LiNiN [Pmc21] | r2SCAN meta-GGA | quadrupole coupling size (Ni): 9.32 MHz | highest NQR line (Ni): 4.74 MHz | field gradient Vzz (N): -5.23 ×10²¹ V/m² | field gradient's asymmetry (N): 0.00 | quadrupole coupling size (N): 2.58 MHz | highest NQR line (N): 1.94 MHz
PdCuGa6 [C2/m] | r2SCAN meta-GGA | quadrupole coupling size (Cu): 15.9 MHz | highest NQR line (Cu): 8.03 MHz